{"formula": "Ba2ZnSe3", "sg": "No. 62", "xc": "AMSET without the carriers' screening of phonons (r2SCAN's bands fitted to HSE06's, with spin-orbit coupling)", "AMSET-calculated electron mobility μ_e at 900 K [cm² V⁻¹ s⁻¹]": 8, "AMSET-calculated power factor (PF) at 900 K, maximised over electron concentration [μW/(cm K²)]": 4.6, "AMSET thermopower at n = 10¹⁹ cm⁻³ and T = 900 K [μV K⁻¹]": -384, "peak n-type ZT at 900 K with an assumed lattice thermal conductivity": 0.34, "AMSET electron mobility along the second-best axis at 900 K [cm² V⁻¹ s⁻¹]": 6, "Fröhlich scattering rate for electrons in the pristine material at 900 K [per ps]": 446.8}
{"formula": "SrPb2O3", "sg": "No. 62", "xc": "HSE06+D3", "formation enthalpy [eV per atom]": -1.67}
{"formula": "Er2Ti2O5S2", "sg": "No. 139", "xc": "r2SCAN meta-GGA", "lattice thermal conductivity along the a axis at 300 K from the Boltzmann transport equation with r2SCAN [W/m-K]": 7.64, "b-axis lattice thermal conductivity at 300 K from the Boltzmann transport equation with r2SCAN [W/m-K]": 7.64, "lattice thermal conductivity along [001] at 300 K obtained by solving the BTE with r2SCAN force constants [W/m-K]": 3.51, "phonon mean free path at 50% cumulative lattice thermal conductivity at 300 K (BTE, r2SCAN) [nm]": 29.4, "isotopically pure average lattice thermal conductivity at 300 K (r2SCAN, BTE) [W/m-K]": 6.29, "τ_4ph⁻¹/τ_tot⁻¹ for heat-carrying modes (r2SCAN-BTE, T = 300 K) [%]": 5.6}
{"formula": "Os2NbGa", "sg": "No. 225", "case": "(210) face", "xc": "r2SCAN meta-GGA", "surface formation energy [J/m^2]": 2.98}
{"formula": "ZnSiAsP", "sg": "No. 24", "xc": "PBEsol, with the gap widened to HSE06's", "high-frequency dielectric constant with the band gap corrected to the HSE06 value": 10.1, "static dielectric constant with the band gap corrected to the HSE06 value": 11.8}
{"formula": "Sc4BS3", "sg": "Cmmm", "xc": "r2SCAN, from the optical spectrum", "plasma frequency of the Drude term [eV]": 3.71}
{"formula": "AgGaTe2", "sg": "I-42d", "xc": "Meep, on r2SCAN with the gap of HSE06", "WGP extinction ratio at λ = 365 nm [dB]": 16.2, "TM transmittance of the wire grid at 365 nm [%]": 73}
{"formula": "cubic perovskite BaMoO3", "sg": "No. 221", "experiment": "shear modulus 94 GPa (cubic perovskite)", "xc": "r2SCAN meta-GGA", "modulus of rigidity (G) [GPa]": 96, "Young's modulus E [GPa]": 245}